Simulation summary

DFT-PBEsol predicts that Ti₄PbSiN₂ [P6̄m2, no. 187] has a wavenumber of the lowest-lying optical phonon at the Brillouin zone centre (negative if imaginary) of 61.72 cm-1. DFT (LDA) gives Ti₂Se₃Te [P6̄m2, no. 187] (+1.2% uniaxial strain parallel to [0001]) a N(E) within ~0.4 eV of E_F of 0.672 states/eV per atom. DD-r2SCANH predicts that Sn₂SeSO₁₀ [C2, no. 5] (3 GPa) has a calculated direct gap E_g,dir of 6.180 eV. MS0 gives Fe₆InGa₃Al₂ [Cm, no. 8] a N(E) within ~0.4 eV of E_F of 0.450 states/eV per atom, an electron spin polarization in an energy window around E_F of -32.23 % and a maximum spin magnetic moment on a single atom of 1.906 Bohr magnetons. HSE12s gives ScTe₄ [P4/mcc, no. 124] (remark: doubtful) a N(E) within ~0.2 eV of E_F of 0.294 states/eV per atom. DFT (LDA) predicts that a nanosheet of InSiTe₃ (biaxial in-plane strain ε = +1.5%) has a VBM depth below vacuum of 5.5 eV. DFT-HSE06 predicts that Nb5V2 [R-3m] (remark: doubtful: it includes the strain energy of another functional's geometry) has a heat of formation of 0.0 eV atom⁻¹. WC predicts that SrCaTi₄O₁₀ [P1, no. 1] ((100) in-plane biaxial strain of -3%) has a m_e* of 1.12 m_0.